Calculated properties

Q: What does r²SCAN+rVV10, with independent particles give for orthorhombic Ru₂Te₅ (Pbcn, orthorhombic)?
A: The film's extinction coefficient k at 365 nm is 3.26 and the film's refractive index n at 365 nm is 3.52.

Q: What does r²SCAN, with independent particles give for cubic OsMnV₂ (Fm-3m, cubic)?
A: The film's extinction coefficient k at 365 nm is 3.22 and the film's refractive index n at 365 nm is 3.57.

Q: What does r²SCAN, with independent particles give for tetragonal Al₃Cu₂Mn₂Cr₃Si₈ (P4/mmm, tetragonal)?
A: The film's extinction coefficient k at 365 nm is 2.22 and the film's refractive index n at 365 nm is 4.19.

Q: What does r²SCAN with the gap of HSE06, with independent particles give for trigonal TmGeO (P-3m1, trigonal)?
A: The film's extinction coefficient k at 365 nm is 2.00 and the film's refractive index n at 365 nm is 4.13.

Q: What does r²SCAN, with independent particles give for W2B (I4/mcm)?
A: The film's extinction coefficient k at 365 nm is 2.66 and the film's refractive index n at 365 nm is 3.33.

Q: What does r²SCAN, with independent particles give for CsBa2Pd2Si15 (F-43m)?
A: The film's extinction coefficient k at 365 nm is 2.61 and the film's refractive index n at 365 nm is 3.72.

Task: estimate the r²SCAN, with independent particles result for tetragonal Ir₃HfH (P4/mmm, tetragonal).
Answer: film's extinction coefficient k at 365 nm 3.10 and film's refractive index n at 365 nm 3.92

Task: estimate the r²SCAN with the gap of HSE06, with independent particles result for tetragonal Ni₄TiHf₃Ge₄ (I-42m, tetragonal).
Answer: film's extinction coefficient k at 365 nm 2.53 and film's refractive index n at 365 nm 4.06

Task: estimate the r²SCAN, with independent particles result for Ru2OsGa3Al3 (P4/nmm).
Answer: film's extinction coefficient k at 365 nm 2.43 and film's refractive index n at 365 nm 4.07

Task: estimate the r²SCAN, with independent particles result for PbTh2O2 (I4/mmm).
Answer: film's extinction coefficient k at 365 nm 2.17 and film's refractive index n at 365 nm 2.53

Task: estimate the r²SCAN+U with the gap of HSE06, with independent particles result for orthorhombic vanadium dioxide (Pmma, orthorhombic).
Answer: film's extinction coefficient k at 365 nm 0.56 and film's refractive index n at 365 nm 3.02

Task: estimate the r²SCAN, with independent particles result for tetragonal MoNbN (P4/nmm, tetragonal).
Answer: film's extinction coefficient k at 365 nm 3.02 and film's refractive index n at 365 nm 3.75

Task: estimate the r²SCAN, with independent particles result for tetragonal SnMgBa (P4/nmm, tetragonal).
Answer: film's extinction coefficient k at 365 nm 3.16 and film's refractive index n at 365 nm 2.61

Q: What does r²SCAN with the gap of HSE06, with independent particles give for trigonal CaGe₃Si₄ (P-3m1, trigonal)?
A: The film's extinction coefficient k at 365 nm is 2.24 and the film's refractive index n at 365 nm is 4.46.

Q: What does r²SCAN, with independent particles give for orthorhombic ThSm₃P₄ (Cmmm, orthorhombic)?
A: The film's extinction coefficient k at 365 nm is 1.60 and the film's refractive index n at 365 nm is 2.97.

Task: estimate the r²SCAN, with independent particles result for Co2Ni13 (P-1).
Answer: film's extinction coefficient k at 365 nm 3.19 and film's refractive index n at 365 nm 1.39

Q: What does r²SCAN, with independent particles give for cubic BeIr₂Ti (Fm-3m, cubic)?
A: The film's extinction coefficient k at 365 nm is 2.57 and the film's refractive index n at 365 nm is 4.38.

Task: estimate the r²SCAN+rVV10 with the gap of HSE06, with independent particles result for monoclinic RhSiSe (P2₁/c, monoclinic).
Answer: film's extinction coefficient k at 365 nm 1.94 and film's refractive index n at 365 nm 4.06

Q: What does r²SCAN+U with the gap of HSE06, with independent particles give for trigonal WRh₂O₆ (P-31m, trigonal)?
A: The film's extinction coefficient k at 365 nm is 1.37 and the film's refractive index n at 365 nm is 3.06.

Task: estimate the r²SCAN+rVV10 with the gap of HSE06, with independent particles result for LiInSi (F-43m).
Answer: film's extinction coefficient k at 365 nm 2.92 and film's refractive index n at 365 nm 4.52

Q: What does r²SCAN, with independent particles give for monoclinic TaAsP (C2/m, monoclinic)?
A: The film's extinction coefficient k at 365 nm is 2.42 and the film's refractive index n at 365 nm is 3.95.

Q: What does r²SCAN, with independent particles give for tetragonal Ir₃VMg₂ (P4/mmm, tetragonal)?
A: The film's extinction coefficient k at 365 nm is 3.16 and the film's refractive index n at 365 nm is 2.64.

Task: estimate the r²SCAN with the gap of HSE06, with independent particles result for TiRuTe (F-43m).
Answer: film's extinction coefficient k at 365 nm 2.21 and film's refractive index n at 365 nm 3.84

Q: What does r²SCAN, with independent particles give for orthorhombic InPt₃Y₃Sb₂ (Imm2, orthorhombic)?
A: The film's extinction coefficient k at 365 nm is 1.93 and the film's refractive index n at 365 nm is 2.88.